First-principles data

1. Al6LuTh (P-6m2, no. 187), neutral He interstitial (He_i), 24-atom cell, from the pure elements: r2SCAN defect formation energy 3.1 eV
2. SnSiGe2 (P1), neutral Sn-on-Ge antisite (site 2 of 4), 32-atom cell, from the pure elements: PET-OMAD-S (machine-learned potential) defect formation energy 0.3 eV